{"formula": "orthorhombic PdNiSi2", "sg": "Pmn21, no. 31", "xc": "DFT (PBEsol)", "B0 [GPa]": 176}
{"formula": "merenskyite (palladium ditelluride)", "case": "(11-20) slab, 4.0 Å thick film", "xc": "DFT (PBE)", "average DOS within approximately ±0.2 eV of the Fermi level [states/eV per atom]": 0.551}